DFT results

Crystal & Space group & Theory & Result \\
\hline
Mg2CdO3 & I4/mmm & PBEsol & theoretical band gap 1.14 eV \\
KLiO & P4/nmm & HSE06 & lowest optical phonon at the zone centre (negative if imaginary) 122.8 cm⁻¹ \\
CsLi2CeCl6 & R-3 & PBE0 & theoretical band gap 5.68 eV \\
MgRh5 & R32 & HSE06 & bulk modulus 228 GPa \\